| Compound | Symmetry | System | Method | Remark | Result |
|---|---|---|---|---|---|
| Ge(100)-(2×1):H,SH in which every dimer carries one SH and one H and every SH sits on the same side of the row | - | etch step (*Ge)2(*GeH)Ge(SH) + HF(g) + H2O(g) → (*Ge)(*GeH)GeF(SH) + *GeH + H2O(g) (HF breaking the Ge-Ge back bond, with H2O as the proton's relay), starting bond lengths at the Ge site: S 2.26, Ge 2.45, Ge 2.46, Ge 2.50 Å, 1.28 nm² cell | transition-state theory on RPBE//r²SCAN+rVV10 | r2SCAN+rVV10 missed its lab check on barriers | log10 of the first-order rate constant in s⁻¹ for reaction of the adsorbed reactant at 25 °C -22.9; log10 of the first-order rate constant in s⁻¹ for reaction of the adsorbed reactant at 250 °C -8.3; log10 of the first-order rate constant in s⁻¹ for reaction of the adsorbed reactant at 600 °C -0.5 |
| amorphous multicomponent oxide with In, Ga and Zn cations in a mole ratio of 2:1:3 | - | O atom (bonded to 1 In and 3 Zn; 2.88 Å from the defect) at interstitial H (charge -1; as a hydroxyl; nearest metals Zn at 2.5 Å, Zn at 2.6 Å, Zn at 2.6 Å, Ga at 2.7 Å and In at 2.7 Å) | r2SCAN meta-GGA | not checked against measurements; a learned potential made the glass; it may ionize in a larger cell; metals trap two of the electrons, and in HSE06 such forms are almost never as stable as charge +1; without the cell's charged background, about 0.2 eV higher per unit of positive charge; with the core hole its sign may differ | ΔEB(O 1s, initial state) with respect to the pristine-film O average 0.21 eV; initial-state O 1s core-level shift (CLS) from the same atom's binding energy in the pristine structure 0.04 eV |
| NiSi | #62 | As_Si + H_i defect complex, MnP-type structure, 96-site supercell, separation 3.77 Å, 1 shared host neighbour, H with 3 Ni and 2 Si neighbours | r2SCAN meta-GGA | - | closest H-Ni contact 1.67 Å |
| cubic diamond (C) | - | tungsten at a substitutional site, charge -1, spin 1/2, about D2d symmetry, nucleus: C with 4 C at 1.53 to 1.55 Å, 4.38 Å from the atom with the most spin, mean of 4 alike | HSE06 hybrid DFT | - | A(¹³C) principal value (smallest in magnitude) 3.11 MHz; principal ¹³C hyperfine coupling constant of intermediate magnitude 3.20 MHz; A(¹³C) principal value (largest in magnitude) 3.90 MHz; core-polarization contribution to the ¹³C isotropic hyperfine coupling constant 0.04 MHz |
| clean Cu(111) | - | reaction Ti(NMe2)3* → Ti(NMe2)2* + NMe2* (further dissociation; following Ti(NMe2)4 → Ti(NMe2)3* + NMe2*; the grafted Ti is bonded to three Cu of the surface), 0.88 nm² surface cell | r²SCAN+rVV10 | a structure isn't fully relaxed; the saddle may be that of another motion | d(Ti–N) at the TS (bond cleaved) 3.36 Å; lower limit of the transition-state imaginary frequency 35 1/cm |
| NH2/H-terminated AlN(10-10) (one NH2 on each surface Al, one H on each surface N) | - | band of the antisymmetric Al-N stretch of NH bonded to three Al (2 modes per cell) at the reacting site after the step N-H* + N-Hf(NH2)3* → (N)2Hf(NH2)2* + NH3 (earlier: HfCl4 binds at N-H and loses Cl as HCl, then NH3 replaces the grafted group's Cl with NH2, releasing HCl (three times)), cell area 0.9 nm² | rev-vdW-DF2 | the product may have lower forms | avg. bond length (stretching bonds) 1.889 Å |
| Si | - | tin at a substitutional site paired with chromium in an interstitial position, charge +1, spin 5/2, about C2v symmetry, nucleus: Si with 4 Si at 2.33 to 2.42 Å and 1 Cr at 2.48 Å, 2.48 Å from the atom with the most spin, mean of 2 alike | r²SCAN on HSE06 geometries | the isotropic part lacks core polarization | A_iso(²⁹Si) 6.35 MHz; A_dip(²⁹Si) (A∥ = A_iso + 2A_dip) 0.87 MHz |
| near-interface oxygen vacancy in a-Al2O3/a-SiO2 | - | 2.6 Å into the amorphous Al2O3 from interface 1, total charge 0, reaction: the O vacancy + H2 → 2 H on its cations | r²SCAN+rVV10 | one path at one site in one model; not checked against measurements | initial-state energy on the reaction path, measured from the bare neutral site and isolated H2 0.92 eV; TS energy referenced to the separated reactants, neutral site and gas-phase H2 1.12 eV; FS energy referenced to the separated reactants, neutral site and gas-phase H2 -1.22 eV |
| H-passivated 4H-SiC(0001) with one H per top-layer Si atom | - | band of the skeletal bend at N bonded to two C and Hf (mixed with the skeletal bend at Hf bonded to three N and Si; torsion of CH3 bonded to N; 2 modes per cell) at the reacting site after the step Si-H* + Hf(NMe2)4 → Si-Hf(NMe2)3* + HNMe2, cell area 1.0 nm² | DFT (PBEsol) | not checked against measurements; the product may have lower forms; less sure, as it couples to atoms that were held; rough, from few k-points | integrated IR absorption intensity per cell, summed over both in-plane polarisations 28 km/mol |
| a single Pd adatom on Pt(100) | - | - | r²SCAN+rVV10 | this method missed its lab check on metal adatoms | energy change on adsorbing an isolated atom on the surface (negative if bound) -4.390 eV |
| NiCl2(10-14) with one added NiCl2 unit | - | added Ni atom (originally bonded to 4 Cl) carrying 2 H (the surface has 2 Cl fewer), 1.44 nm² cell | r²SCAN+rVV10 | a state may be metastable | Bader charge of the Ni atom 0.84 e; total Bader charge on the ligands -0.73 e; displacement of the Ni atom toward the vacuum -0.08 Å; smallest bond length linking the nickel atom to the surface 2.31 Å; number of bonds still linking the Ni atom to the surface 2 |
| amorphous In-Ga oxide (In:Ga = 1:2) | - | O atom (neighbours Ga at 1.83 Å (which has 4 O), In at 2.12 Å (5 O), In at 2.17 Å (5 O); 2.51 Å from the defect) at an O vacancy holding one H (charge +1; as H on metal; the missing O was bonded to 2 In and 1 Ga; nearest metals Ga at 1.7 Å, In at 2.1 Å, In at 2.3 Å, Ga at 3.4 Å and Ga at 3.5 Å) | HSE06 ΔSCF on r²SCAN geometries | not checked against measurements; a learned potential made the glass; without the cell's charged background, about 0.2 eV higher per unit of positive charge | EB(O 1s) − ⟨EB(O 1s, defect-free film)⟩ 0.03 eV |
| Mg-decorated Σ19 (331)[1-10] symmetric tilt GB in face-centred cubic Al | - | substitutional at Al site, 5.75 solute atoms/nm² | PBEsol + Landauer transport | the same calculation in r2SCAN missed its lab check on pure metals' clean boundaries; may not be converged | ΔγGB (specific resistance change from the clean GB) 0.128 fΩ m²; resistance–area product (RA) 0.466 fΩ m²; mean electron reflectivity 40.4 %; Landauer conductance per unit area 0.8667 ×10¹⁵ S/m² |
| reaction Ir(CH2CHCHCH2)(Cp)* → Ir(CH2CHCHCH2)* + (Cp)* on Ir(211) precovered with 1.6 (Cp) per nm² | - | surface cell area 1.82 nm² | optB88-vdW//rev-vdW-DF2 | the same calculation in rev-vdW-DF2 missed its lab check on clean surfaces' barriers; the barrier may be too high, as the path starts above the reactants' lowest state; DFT didn't follow the whole path | activation energy (Ea) relative to the adsorbed reactant state 1.68 eV; ETS − E(gas-phase reactant) -2.17 eV |
| bare Rh(111) | - | band of the Mo-O stretch of O bonded to Mo (one mode per cell) at the reacting site after the step MoO2Cl* → MoO2* + Cl* (earlier: MoO2Cl2 dissociates at its bond to Cl), 1.0 nm² cell | r²SCAN+rVV10 | not checked against measurements; the product may have lower forms | IR intensity per cell with the field normal to the surface 85 km/mol |
| exchange reaction HfH3(CH3O)(g) + AlH3(g) → HfH4(g) + AlH2(CH3O)(g) | - | - | r²SCAN-D4//ωB97X-D3(BJ) | not checked against measurements; the saddle lies below the separated products | 298 K activation enthalpy for the singlet channel measured from the separated-reactant asymptote -58.4 kJ/mol |